Relaxed structures from a DFT study of a Si vacancy near the interface of SiO2 on Si0.75Ge0.25(001) strained to Si

They can include metastable forms and reference structures, such as a clean host or a free molecule. Learned potentials proposed many of the starting structures, and made any amorphous part.

A periodic cell (Ge20H6O69Si112, charge -3, net moment 1 μB), relaxed in r2SCAN:
207
Lattice="10.8886 0 0 0 10.8886 0 0.5327 0.1803 30.2467" pbc="T T T"
O 2.848 8.228 0.161
O 8.353 2.742 0.264
Si 1.694 7.136 0.647
Si 4.452 4.152 0.689
Si 3.966 9.346 0.677
Si 1.33 1.334 0.758
Si 7.283 1.601 0.815
Si 7.509 7.432 0.811
Si 9.201 9.158 0.803
Si 9.463 3.808 0.884
Si 2.856 5.452 1.895
Si 2.859 0.071 2.012
Si 8.363 5.565 2.013
Si 0.145 8.244 2.022
Si 5.621 8.243 1.983
Si 5.728 2.814 2.113
Si 8.331 10.896 2.149
Si 0.065 2.631 2.219
Si 4.252 6.824 3.316
Si 4.25 1.437 3.37
Si 1.529 4.1 3.356
Si 9.738 6.85 3.428
Si 1.524 9.586 3.409
Si 7.048 4.203 3.46
Si 6.893 9.588 3.459
Si 9.633 1.336 3.594
Si 2.909 2.797 4.75
Si 2.942 8.22 4.729
Ge 5.549 0.066 4.842
Ge 0.182 5.451 4.812
Ge 5.591 5.509 4.819
Si 8.336 8.227 4.768
Si 8.355 2.838 4.867
Ge 0.146 10.849 4.891
Ge 1.548 1.431 6.186
Ge 6.973 1.458 6.226
Si 4.227 4.12 6.195
Ge 1.581 6.88 6.179
Ge 7.002 6.904 6.249
Si 4.243 9.533 6.239
Si 9.693 4.16 6.287
Si 9.639 9.51 6.262
Si 0.151 2.76 7.594
Si 5.589 2.813 7.594
Si 2.921 5.491 7.587
Si 0.142 8.163 7.594
Si 2.874 10.904 7.566
Si 8.296 10.915 7.607
Si 8.401 5.588 7.689
Si 5.685 8.297 7.684
Si 4.207 1.419 8.889
Si 9.685 1.373 8.941
Si 1.545 4.098 8.915
Si 6.997 4.154 8.941
Si 1.477 9.568 8.914
Si 4.269 6.884 8.951
Si 9.663 7.044 9.142
Si 7.148 9.542 9.139
Si 2.877 2.737 10.292
Si 8.307 2.74 10.299
Ge 11.01 5.422 10.269
Si 2.839 8.211 10.285
Ge 5.533 10.917 10.258
Ge 5.672 5.542 10.356
Ge 10.79 10.661 10.359
Si 8.926 8.815 10.963
Ge 1.456 1.287 11.601
Ge 6.892 1.394 11.717
Si 4.245 4.094 11.674
Si 9.654 4.068 11.703
Ge 1.498 6.796 11.699
Ge 7.17 7.024 11.663
Si 4.169 9.565 11.684
Si 8.205 10.574 12.737
Si 10.706 8.101 12.782
Si 11.004 2.646 13.005
Si 5.547 8.194 12.985
Si 5.507 2.76 13.142
Si 2.896 5.404 13.056
Si 8.299 5.428 13.081
Si 2.786 10.862 13.1
Si 9.54 1.114 14.072
Si 1.278 9.339 14.168
Si 1.519 4.008 14.364
Si 9.65 6.777 14.446
Si 4.24 6.86 14.352
Si 6.85 9.527 14.38
Si 4.134 1.381 14.52
Si 6.96 4.092 14.461
Si 10.84 10.681 15.502
Si 8.338 2.518 15.554
Si 2.704 8.115 15.616
Si 8.239 8.187 15.742
Ge 11.046 5.36 15.784
Ge 5.749 5.696 15.815
Si 2.993 2.942 15.901
Ge 5.528 10.879 15.88
O 1.014 0.803 16.256
Si 10.007 3.523 16.861
Si 4.179 4.569 17.049
Si 3.874 9.558 17.031
Si 9.372 9.716 17.036
Si 7.271 1.118 17.094
Si 1.777 6.521 17.074
Si 0.759 1.953 17.361
O 2.265 2.568 17.396
Ge 6.902 7.171 17.457
O 3.005 5.577 17.636
O 8.332 10.863 17.639
H 2.972 10.462 17.804
H 9.507 3.849 18.215
O 4.975 3.946 18.347
O 6.821 2.014 18.404
O 1.087 7.173 18.416
O 9.969 8.947 18.384
Si 5.284 8.536 18.551
O 11.19 1.209 18.741
Si 6.304 3.392 19.063
Si 10.609 7.65 19.114
O 7.509 4.482 19.165
O 9.569 6.393 19.177
Si 7.973 6.043 19.341
O 5.862 9.841 19.423
O 4.731 7.519 19.753
Si 10.912 1.232 20.312
O 5.849 3.075 20.58
O 11.019 8.121 20.623
O 9.325 1.181 20.706
O 0.666 2.585 20.905
Si 5.615 10.393 20.918
O 0.686 10.769 20.941
O 4.625 0.776 21.038
O 7.742 6.354 20.957
O 3.259 2.974 21.246
Si 4.556 7.662 21.35
Si 4.719 2.34 21.447
O 7.026 10.879 21.528
O 1.583 4.959 21.639
Si 10.918 9.424 21.563
O 3.032 7.268 21.736
Si 8.579 0.247 21.807
Si 1.777 3.337 21.786
O 4.93 9.188 21.777
O 9.342 9.709 21.848
O 5.509 6.668 22.198
Si 7.019 6.129 22.384
Si 2.318 6.073 22.552
O 7.003 4.566 22.851
O 5.217 2.544 22.984
O 0.781 9.157 22.967
O 8.712 0.957 23.252
O 1.526 2.826 23.301
O 3.457 5.254 23.363
O 7.698 6.975 23.601
O 1.313 6.69 23.655
Si 6.214 3.518 23.81
H 1.984 3.246 24.036
Si 0.657 8.079 24.156
O 10.006 7.793 24.475
Si 8.108 1.231 24.715
O 7.218 2.582 24.663
O 5.356 4.383 24.88
Si 3.937 5.144 24.891
Si 8.577 7.245 24.933
O 7.213 10.833 25.175
O 4.081 6.608 25.547
O 1.372 8.638 25.475
O 2.779 4.238 25.58
O 9.363 1.494 25.703
O 8.753 5.85 25.75
O 7.95 8.388 25.907
O 5.444 8.877 25.98
H 2.839 10.606 26.062
Si 6.896 9.594 26.185
O 0.788 2.733 26.411
Si 2.139 9.455 26.644
Si 4.553 7.691 26.663
Si 10.175 2.274 26.864
Si 2.063 3.608 26.889
O 9.368 3.646 27.199
Si 8.997 5.23 27.234
O 3.236 8.413 27.271
O 3.146 2.659 27.613
O 5.316 4.19 27.662
O 1.074 9.989 27.734
O 6.952 10.224 27.678
O 1.652 4.829 27.846
O 5.409 6.864 27.767
O 10.217 6.062 27.925
O 5.4 1.48 27.987
O 10.342 1.212 28.074
O 7.622 5.411 28.052
Si 4.606 2.858 28.288
Si 6.042 5.483 28.356
Si 6.181 0.273 28.767
Si 0.6 5.575 28.831
Si 11.06 10.823 28.802
O 1.403 6.776 29.545
O 9.977 9.819 29.457
H 7.765 7.381 29.615
O 5.125 10.229 29.558
O 7.245 0.988 29.734
O 4.487 3.159 29.866
O 10.915 4.49 29.861
O 1.084 0.452 30.011
O 5.796 5.405 29.952
H 2.41 2.526 30.094

A periodic cell (Ge20H6O69Si112, charge -3, net moment 1 μB), relaxed in r2SCAN:
207
Lattice="10.8886 0 0 0 10.8886 0 0.5327 0.1803 30.2467" pbc="T T T"
O 2.821 8.201 0.149
O 8.332 2.712 0.25
Si 1.665 7.108 0.626
Si 1.296 1.293 0.74
Si 4.413 4.121 0.672
Si 3.942 9.319 0.656
Si 7.257 1.57 0.791
Si 7.462 7.386 0.778
Si 9.153 9.111 0.763
Si 9.442 3.783 0.861
Si 2.819 5.42 1.874
Si 2.835 0.042 1.994
Si 8.327 5.531 1.989
Si 0.101 8.211 1.988
Si 5.588 8.206 1.965
Si 5.692 2.773 2.084
Si 8.298 10.852 2.116
Si 0.047 2.611 2.2
Si 1.503 4.075 3.349
Si 4.21 6.783 3.29
Si 4.223 1.404 3.359
Si 7.011 4.157 3.428
Si 9.707 6.811 3.404
Si 1.477 9.557 3.369
Si 6.859 9.555 3.437
Si 9.613 1.284 3.548
Si 2.88 2.763 4.743
Si 2.874 8.178 4.687
Si 8.302 8.189 4.745
Si 8.318 2.764 4.817
Ge 0.148 5.417 4.802
Ge 5.545 5.457 4.777
Ge 5.516 10.916 4.831
Ge 0.128 10.824 4.868
Ge 1.524 1.399 6.188
Ge 6.948 1.41 6.221
Si 4.196 4.084 6.19
Si 9.659 4.072 6.227
Ge 6.95 6.844 6.19
Ge 1.534 6.853 6.178
Si 4.165 9.493 6.183
Si 9.618 9.482 6.224
Si 11.008 2.723 7.598
Si 5.564 2.771 7.587
Si 2.885 5.465 7.578
Si 8.345 5.484 7.589
Si 10.953 8.126 7.596
Si 5.597 8.238 7.589
Si 8.271 10.844 7.6
Si 2.841 10.863 7.571
Si 9.646 1.331 8.948
Si 4.213 1.363 8.895
Si 1.496 4.1 8.918
Si 6.954 4.125 8.932
Si 4.252 6.835 8.941
Si 1.44 9.518 8.919
Si 9.453 7.004 9.022
Si 7.122 9.349 9.013
Ge 10.923 5.485 10.249
Ge 5.604 10.832 10.242
Si 2.892 2.749 10.293
Si 8.303 2.743 10.294
Si 2.852 8.2 10.276
Ge 5.687 5.548 10.382
Ge 10.887 10.747 10.388
Si 9.309 9.17 11.41
Ge 7.313 7.134 11.465
Ge 1.514 1.34 11.636
Ge 6.914 1.375 11.704
Si 4.258 4.1 11.66
Si 9.648 4.085 11.706
Ge 1.485 6.806 11.675
Si 4.198 9.551 11.682
Si 5.638 8.184 12.918
Si 10.856 8.155 12.931
Si 8.285 10.73 12.909
Si 11.046 2.709 13.018
Si 2.919 5.434 13.041
Si 8.29 5.493 13.029
Si 5.544 2.779 13.132
Si 2.857 10.899 13.107
Si 9.604 1.254 14.196
Si 4.293 6.907 14.316
Si 1.395 9.412 14.262
Si 1.559 4.055 14.377
Si 7.002 4.142 14.448
Si 6.878 9.527 14.382
Si 4.187 1.416 14.532
Si 9.654 6.792 14.45
Si 10.899 10.741 15.548
Si 8.373 2.634 15.647
Si 2.803 8.153 15.655
Ge 11.093 5.417 15.788
Ge 5.769 5.727 15.795
Si 8.275 8.214 15.761
Si 3.028 2.973 15.915
Ge 5.591 10.914 15.878
O 1.071 0.849 16.318
Si 10.069 3.611 16.932
Si 4.213 4.605 17.047
Si 7.314 1.157 17.117
Si 1.825 6.569 17.087
Si 3.958 9.603 17.059
Si 9.413 9.748 17.052
Si 0.805 2.012 17.405
O 2.314 2.623 17.427
Ge 6.935 7.178 17.459
O 3.039 5.605 17.647
O 8.379 10.9 17.653
H 3.045 10.509 17.816
O 5.02 3.982 18.337
H 9.648 3.954 18.308
O 6.828 2.012 18.444
O 1.12 7.203 18.431
O 10.001 8.973 18.401
Si 5.344 8.557 18.571
O 11.216 1.252 18.77
Si 6.329 3.411 19.073
Si 10.64 7.673 19.127
O 7.549 4.483 19.172
O 9.595 6.421 19.194
Si 8.002 6.05 19.344
O 5.941 9.844 19.457
O 4.76 7.542 19.758
Si 10.914 1.255 20.336
O 5.847 3.114 20.588
O 11.046 8.14 20.639
O 9.323 1.193 20.716
O 0.65 2.61 20.939
Si 5.636 10.412 20.935
O 4.641 0.794 21.014
O 7.753 6.353 20.959
O 0.687 10.793 20.966
O 3.254 2.979 21.236
Si 4.719 2.355 21.437
Si 4.571 7.683 21.353
O 1.591 4.976 21.64
Si 10.923 9.441 21.577
O 7.026 10.911 21.582
O 3.046 7.282 21.732
Si 8.588 0.258 21.823
Si 1.783 3.355 21.796
O 4.933 9.21 21.785
O 9.341 9.713 21.843
O 5.521 6.687 22.201
Si 7.025 6.131 22.383
Si 2.333 6.088 22.548
O 6.999 4.571 22.857
O 5.208 2.548 22.979
O 0.769 9.173 22.99
O 8.748 0.956 23.271
O 1.547 2.846 23.313
O 3.471 5.26 23.353
O 7.708 6.977 23.597
O 1.336 6.705 23.657
Si 6.21 3.516 23.808
H 2.008 3.267 24.045
Si 0.661 8.08 24.167
O 10.019 7.764 24.494
Si 8.098 1.217 24.716
O 7.214 2.572 24.653
O 5.35 4.373 24.884
Si 3.93 5.132 24.886
Si 8.579 7.233 24.934
O 7.19 10.817 25.149
O 1.372 8.641 25.489
O 2.761 4.223 25.556
O 4.058 6.59 25.556
O 9.328 1.458 25.738
O 8.727 5.833 25.749
O 7.952 8.384 25.9
O 5.438 8.848 25.96
H 2.839 10.608 26.084
Si 6.883 9.578 26.163
O 0.764 2.71 26.387
Si 4.545 7.675 26.661
Si 2.14 9.452 26.659
Si 10.16 2.252 26.871
Si 2.038 3.588 26.86
O 9.357 3.628 27.2
Si 8.973 5.208 27.229
O 3.239 8.409 27.278
O 3.119 2.637 27.583
O 5.286 4.169 27.652
O 6.928 10.21 27.654
O 1.622 4.809 27.816
O 5.403 6.846 27.762
O 1.076 9.979 27.753
O 10.188 6.048 27.921
O 5.367 1.459 27.976
O 7.599 5.372 28.049
O 10.349 1.204 28.09
Si 4.572 2.837 28.271
Si 6.019 5.457 28.348
Si 6.154 0.251 28.745
Si 0.577 5.551 28.81
Si 11.029 10.789 28.808
O 9.926 9.772 29.416
O 1.384 6.752 29.518
O 5.105 10.201 29.539
H 7.712 7.342 29.583
O 7.225 0.965 29.704
O 4.432 3.138 29.847
O 10.898 4.463 29.841
O 5.766 5.374 29.942
H 2.354 2.437 30.013
O 1.003 0.377 30.071

A periodic cell (Ge20H6O69Si112, charge -2), relaxed in r2SCAN:
207
Lattice="10.8886 0 0 0 10.8886 0 0.5327 0.1803 30.2467" pbc="T T T"
O 2.811 8.242 0.16
O 8.32 2.754 0.259
Si 1.654 7.148 0.624
Si 1.282 1.341 0.737
Si 4.408 4.16 0.671
Si 3.932 9.363 0.656
Si 7.248 1.61 0.796
Si 7.45 7.442 0.793
Si 9.144 9.168 0.787
Si 9.428 3.829 0.863
Si 2.813 5.464 1.879
Si 2.825 0.092 1.989
Si 8.317 5.581 1.994
Si 0.091 8.252 1.991
Si 5.575 8.259 1.98
Si 8.295 0.029 2.145
Si 5.687 2.819 2.088
Si 10.921 2.658 2.204
Si 4.198 6.83 3.303
Si 4.214 1.451 3.353
Si 1.493 4.119 3.351
Si 7.001 4.21 3.432
Si 9.701 6.853 3.411
Si 1.457 9.611 3.36
Si 6.855 9.605 3.446
Si 9.599 1.372 3.584
Si 2.874 2.809 4.74
Si 2.842 8.23 4.681
Si 8.299 8.233 4.749
Ge 5.513 0.085 4.824
Ge 0.136 5.459 4.812
Ge 5.541 5.503 4.788
Si 8.312 2.873 4.866
Ge 0.117 10.882 4.863
Si 4.13 9.559 6.144
Ge 1.501 1.462 6.181
Ge 6.938 1.475 6.215
Si 4.189 4.127 6.19
Ge 1.521 6.887 6.186
Ge 6.942 6.901 6.202
Si 9.613 9.538 6.217
Si 9.642 4.205 6.313
Si 2.85 0.051 7.546
Si 5.526 8.279 7.532
Si 5.571 2.832 7.59
Si 10.981 2.766 7.604
Si 2.872 5.491 7.583
Si 10.985 8.221 7.594
Si 8.24 10.882 7.577
Si 8.348 5.672 7.727
Si 9.636 1.334 8.936
Si 4.22 1.407 8.883
Si 1.481 4.126 8.918
Si 6.985 4.166 8.944
Si 4.248 6.861 8.931
Si 7.055 9.355 8.914
Si 1.501 9.569 8.898
Si 9.56 7.251 9.213
Ge 5.583 10.825 10.198
Si 8.313 2.742 10.291
Si 2.881 2.757 10.284
Ge 10.934 5.511 10.287
Si 2.855 8.202 10.278
Ge 10.895 10.725 10.348
Ge 5.686 5.562 10.367
Si 9.425 8.921 11.326
Ge 1.512 1.315 11.63
Ge 7.244 7.07 11.609
Ge 6.927 1.325 11.658
Si 4.289 4.072 11.664
Si 9.656 4.069 11.709
Ge 1.566 6.743 11.696
Si 4.205 9.541 11.672
Si 8.261 10.575 12.774
Si 11.038 2.664 13.01
Si 10.914 8.031 12.961
Si 5.583 8.159 12.966
Si 5.564 2.717 13.116
Si 2.955 5.364 13.071
Si 8.298 5.43 13.071
Si 2.859 10.869 13.096
Si 9.61 1.117 14.092
Si 1.411 9.37 14.255
Si 1.559 3.997 14.384
Si 4.291 6.837 14.357
Si 6.893 9.475 14.374
Si 4.191 1.378 14.522
Si 7.001 4.067 14.457
Si 9.663 6.725 14.484
Si 10.896 10.679 15.532
Si 8.388 2.509 15.563
Si 2.792 8.096 15.663
Ge 11.096 5.347 15.81
Ge 5.789 5.668 15.821
Si 8.278 8.164 15.767
Si 3.033 2.925 15.919
Ge 5.6 10.873 15.858
O 1.054 0.815 16.279
Si 10.05 3.516 16.882
Si 3.959 9.564 17.037
Si 7.325 1.107 17.099
Si 4.218 4.553 17.064
Si 1.821 6.515 17.108
Si 9.418 9.698 17.052
Si 0.801 1.952 17.398
O 2.311 2.562 17.417
Ge 6.938 7.144 17.475
O 8.381 10.849 17.643
O 3.045 5.56 17.65
H 3.051 10.497 17.765
H 9.522 3.847 18.221
O 6.859 2.001 18.398
O 5.018 3.931 18.353
O 1.126 7.157 18.446
O 10.014 8.925 18.391
Si 5.334 8.534 18.571
O 0.331 1.193 18.759
Si 6.343 3.373 19.075
Si 10.645 7.633 19.141
O 7.549 4.461 19.175
O 9.604 6.378 19.191
Si 8.01 6.021 19.359
O 5.918 9.83 19.441
O 4.739 7.521 19.746
Si 10.93 1.221 20.333
O 5.882 3.049 20.585
O 11.038 8.113 20.647
O 9.339 1.17 20.71
O 0.682 2.579 20.911
Si 5.634 10.389 20.932
O 4.636 0.768 21.027
O 7.758 6.342 20.962
O 0.7 10.759 20.962
O 3.278 2.978 21.217
Si 4.557 7.659 21.346
Si 4.731 2.33 21.443
O 1.591 4.953 21.642
Si 10.927 9.418 21.588
O 7.035 10.882 21.554
O 3.033 7.264 21.724
Si 8.592 0.244 21.82
Si 1.802 3.333 21.783
O 4.935 9.182 21.775
O 9.348 9.701 21.853
O 5.512 6.659 22.179
Si 7.018 6.122 22.386
Si 2.325 6.071 22.552
O 6.996 4.562 22.854
O 5.212 2.538 22.982
O 0.775 9.151 22.997
O 8.734 0.957 23.26
O 1.573 2.807 23.295
O 3.471 5.256 23.355
O 7.683 6.979 23.599
O 1.328 6.686 23.661
Si 6.208 3.512 23.812
H 2.013 3.241 24.033
Si 0.65 8.06 24.175
O 10.002 7.75 24.479
Si 8.105 1.226 24.714
O 7.216 2.577 24.659
O 5.346 4.37 24.886
Si 3.934 5.142 24.888
Si 8.56 7.236 24.934
O 7.201 10.828 25.158
O 4.077 6.606 25.547
O 1.342 8.617 25.507
O 2.759 4.25 25.569
O 9.345 1.48 25.72
O 8.703 5.837 25.752
O 7.945 8.39 25.903
O 5.433 8.877 25.969
H 2.8 10.603 26.069
Si 6.885 9.592 26.17
O 0.765 2.741 26.401
Si 4.545 7.694 26.657
Si 2.119 9.447 26.66
Si 10.159 2.273 26.867
Si 2.043 3.613 26.873
O 9.345 3.64 27.207
Si 8.968 5.223 27.231
O 3.231 8.414 27.276
O 3.126 2.659 27.592
O 5.294 4.197 27.662
O 6.933 10.229 27.663
O 1.637 4.828 27.844
O 5.405 6.873 27.765
O 1.064 9.977 27.767
O 10.194 6.065 27.903
O 5.38 1.49 27.987
O 10.342 1.219 28.084
O 7.607 5.403 28.075
Si 4.578 2.865 28.277
Si 6.023 5.488 28.353
Si 6.16 0.276 28.748
Si 0.576 5.582 28.807
Si 11.027 10.814 28.808
O 9.919 9.817 29.444
O 1.372 6.789 29.524
O 5.104 10.232 29.543
H 7.704 7.396 29.599
O 7.226 0.982 29.723
O 4.433 3.169 29.856
O 10.885 4.509 29.851
H 2.339 2.504 30.029
O 5.759 5.415 29.95
O 1.01 0.419 30.061

A periodic cell (Ge20H6O69Si112, charge -2), relaxed in r2SCAN:
207
Lattice="10.8886 0 0 0 10.8886 0 0.5327 0.1803 30.2467" pbc="T T T"
O 2.851 8.235 0.174
O 8.357 2.749 0.274
Si 1.698 7.139 0.643
Si 4.458 4.162 0.685
Si 3.97 9.357 0.672
Si 1.327 1.337 0.753
Si 7.284 1.608 0.814
Si 7.513 7.443 0.811
Si 9.208 9.172 0.825
Si 9.469 3.819 0.879
Si 2.864 5.462 1.898
Si 2.862 0.082 2.012
Si 8.37 5.577 2.013
Si 0.159 8.248 2.032
Si 5.627 8.257 1.986
Si 5.732 2.824 2.113
Si 8.332 0.028 2.166
Si 0.07 2.644 2.221
Si 4.26 6.832 3.321
Si 4.254 1.448 3.368
Si 1.536 4.11 3.357
Si 9.746 6.856 3.431
Si 1.535 9.598 3.418
Si 7.051 4.216 3.461
Si 6.895 9.6 3.464
Si 9.643 1.357 3.606
Si 2.955 8.23 4.744
Ge 5.552 0.078 4.841
Si 2.914 2.806 4.751
Ge 0.189 5.46 4.813
Ge 5.598 5.518 4.823
Si 8.341 8.236 4.771
Si 8.36 2.86 4.883
Ge 0.153 10.86 4.893
Ge 1.553 1.44 6.184
Ge 6.973 1.468 6.224
Si 4.233 4.128 6.195
Ge 1.585 6.882 6.179
Si 9.702 4.191 6.303
Ge 7.009 6.913 6.253
Si 4.264 9.548 6.25
Si 9.646 9.52 6.26
Si 0.159 2.77 7.593
Si 5.593 2.823 7.595
Si 2.927 5.497 7.588
Si 0.157 8.179 7.592
Si 2.88 10.917 7.565
Si 8.306 10.932 7.602
Si 8.397 5.614 7.716
Si 5.701 8.296 7.701
Si 4.21 1.429 8.886
Si 9.689 1.387 8.936
Si 1.554 4.099 8.912
Si 7 4.157 8.947
Si 1.494 9.574 8.91
Si 4.273 6.885 8.956
Si 9.71 7.055 9.17
Si 7.155 9.581 9.154
Si 2.875 2.734 10.289
Si 8.309 2.742 10.301
Ge 11.025 5.408 10.281
Si 2.843 8.211 10.286
Ge 10.792 10.663 10.333
Ge 5.522 10.927 10.264
Ge 5.672 5.541 10.357
Si 8.917 8.799 10.97
Ge 1.451 1.278 11.599
Ge 6.884 1.402 11.714
Si 4.244 4.088 11.676
Si 9.653 4.062 11.707
Ge 1.515 6.784 11.7
Ge 7.165 7.014 11.685
Si 4.169 9.56 11.685
Si 8.171 10.557 12.718
Si 10.698 8.059 12.772
Si 11.002 2.636 13.001
Si 5.536 8.185 12.991
Si 5.497 2.753 13.145
Si 2.898 5.391 13.062
Si 8.295 5.412 13.088
Si 2.782 10.855 13.096
Si 9.545 1.087 14.046
Si 1.266 9.334 14.151
Si 1.516 3.996 14.364
Si 4.238 6.843 14.358
Si 6.841 9.51 14.384
Si 4.126 1.373 14.519
Si 6.95 4.08 14.464
Si 9.639 6.759 14.454
Si 8.334 2.488 15.526
Si 10.835 10.668 15.498
Si 2.688 8.103 15.6
Si 8.234 8.176 15.746
Ge 11.041 5.344 15.783
Ge 5.749 5.685 15.825
Si 2.988 2.932 15.904
Ge 5.519 10.868 15.876
O 1.007 0.799 16.239
Si 9.996 3.499 16.84
Si 3.858 9.548 17.017
Si 9.367 9.708 17.038
Si 7.264 1.109 17.084
Si 4.173 4.559 17.055
Si 1.767 6.514 17.071
Si 0.751 1.938 17.358
O 2.256 2.557 17.391
Ge 6.898 7.167 17.464
O 3 5.574 17.625
O 8.324 10.855 17.629
H 2.958 10.464 17.775
H 9.459 3.827 18.177
O 6.817 2.021 18.378
O 4.967 3.943 18.354
O 1.081 7.173 18.405
O 9.964 8.94 18.38
Si 5.268 8.532 18.549
O 11.177 1.194 18.731
Si 6.302 3.388 19.062
Si 10.606 7.645 19.115
O 7.505 4.481 19.156
O 9.568 6.386 19.165
Si 7.975 6.037 19.346
O 5.837 9.846 19.405
O 4.72 7.514 19.744
Si 10.914 1.225 20.31
O 5.86 3.058 20.576
O 11.016 8.115 20.62
O 9.328 1.181 20.705
O 0.68 2.578 20.886
Si 5.608 10.392 20.91
O 0.687 10.76 20.931
O 4.619 0.773 21.038
O 7.745 6.35 20.955
O 3.269 2.985 21.237
Si 4.551 7.657 21.345
Si 4.721 2.336 21.448
O 7.027 10.873 21.503
O 1.578 4.954 21.645
Si 10.917 9.42 21.562
O 3.027 7.261 21.731
Si 8.576 0.244 21.802
Si 1.783 3.333 21.779
O 4.929 9.182 21.765
O 9.341 9.706 21.84
O 5.51 6.665 22.186
Si 7.018 6.126 22.384
Si 2.316 6.069 22.555
O 7 4.565 22.848
O 5.22 2.54 22.983
O 0.777 9.152 22.965
O 8.702 0.949 23.248
O 1.533 2.807 23.289
O 3.459 5.255 23.363
O 7.695 6.974 23.599
O 1.316 6.69 23.66
Si 6.214 3.516 23.81
H 1.988 3.226 24.027
Si 0.654 8.078 24.158
O 10.005 7.789 24.478
Si 8.108 1.231 24.714
O 7.221 2.584 24.663
O 5.355 4.378 24.882
Si 3.939 5.143 24.891
Si 8.574 7.244 24.932
O 7.21 10.836 25.18
O 1.366 8.645 25.477
O 2.778 4.239 25.58
O 4.087 6.605 25.551
O 9.364 1.493 25.702
O 8.747 5.849 25.752
O 7.944 8.386 25.907
O 5.438 8.884 25.989
H 2.829 10.612 26.085
Si 6.894 9.594 26.185
O 0.788 2.733 26.42
Si 4.55 7.693 26.664
Si 2.132 9.452 26.651
Si 10.173 2.272 26.864
Si 2.066 3.609 26.888
O 9.366 3.645 27.206
Si 8.996 5.23 27.233
O 3.229 8.408 27.275
O 3.15 2.663 27.619
O 5.32 4.198 27.669
O 6.957 10.225 27.681
O 5.41 6.873 27.774
O 1.065 9.974 27.751
O 1.661 4.832 27.851
O 10.219 6.061 27.927
O 5.41 1.491 27.997
O 10.338 1.21 28.078
O 7.628 5.419 28.063
Si 4.609 2.866 28.29
Si 6.046 5.493 28.356
Si 6.187 0.278 28.764
Si 0.605 5.578 28.824
Si 11.055 10.822 28.805
O 9.972 9.826 29.483
O 1.402 6.78 29.551
H 7.778 7.399 29.614
O 5.128 10.238 29.559
O 7.251 0.983 29.744
O 4.487 3.168 29.872
O 10.925 4.495 29.864
O 1.075 0.451 30.023
O 5.802 5.417 29.957
H 2.412 2.528 30.092
